Computed values

crystal & system & theory & remark & lowest optical phonon frequency at Γ [1/cm] \\
\hline
bulk solid SbBr$_3$ & Pnma molecular crystal, 4 f.u. per primitive cell & rev-vdW-DF2 & the crystal's vibrations may need more k-points & 22 \\